{"compound": "TiC2", "space_group": "P6/mmm", "method": "PBE", "formation energy [eV/atom]": 0.56}